Simulation summary

crystal  symmetry  case  theory  remark  surface energy γ [J/m2]
Ti3NiO  Cmcm, No. 63  (131)-oriented surface, treated as non-magnetic  DFT-r2SCAN  -  2.11
CaLa2SnN  P4/mmm, No. 123  (001)-oriented surface  DFT-r2SCAN  -  0.84
AgZnInTe3  C2221, No. 20  (101)-oriented surface  r2SCAN+rVV10  -  0.40
Ge5Si11  P1, No. 1  (15-1)-oriented surface  DFT-r2SCAN  may be polar  1.58
HfTi2C3  P-3m1, No. 164  (01-12)-oriented surface  DFT-r2SCAN  -  1.76
Ti2Ni-type Hf2Co  -  (111)-oriented surface, treated as non-magnetic  DFT-r2SCAN  perhaps lowered by a distortion  2.01
Ho3AlC3  Pmma, No. 51  (201)-oriented surface  DFT-r2SCAN  -  1.62
Zr5AlSn3  P63/mcm, No. 193  (11-22)-oriented surface  DFT-r2SCAN  -  1.59
P2Cl4  P21/c  (10-3) surface  r2SCAN+rVV10  -  0.11
ThFe4Co  P-6m2, No. 187  (21-30)-oriented surface  DFT-r2SCAN  -  2.00
Fe3GaAl2  P4/mmm, No. 123  (102)-oriented surface  DFT-r2SCAN  -  1.63
AgAsO2  C2, No. 5  (100)-oriented surface  DFT-r2SCAN  -  0.36